First-principles data

When zinc blende BP in F-43m, no. 216 (+3% equibiaxial strain in (001), other strain components zero) is calculated with WC, the strain energy per atom is 26.02 meV per atom and the average of the two in-plane principal stresses (tension taken as positive) is 11.06 GPa.

We ran DFT-PBEsol on hexagonal ordered Si0.5Sn0.5 in P-6m2, no. 187 (+2.25% equibiaxial strain in (0001), other strain components zero) and found that its strain energy per atom is 11.78 meV per atom and its average of the two in-plane principal stresses (tension taken as positive) is 3.088 GPa.